{"compound": "dimer-reconstructed Si(100)-(2×1) surface with each dimer atom capped by one F", "system": "etch step F2(g) → F (on a further Si and a further Si) + F (on its neighbour Si), with the surface's Si-Si parted (the first reaction of F2 near the Ge-Si dimer bond of (*Si)2(*SiF)GeF; Ge in place of the reacting Si atom), in-plane supercell area: 1.18 nm2", "method": "r2SCAN+rVV10", "r‡(F-F), bond cleaved in the reaction [Å]": 1.45, "lower bound on the imaginary frequency of the transition state [cm-1]": 129}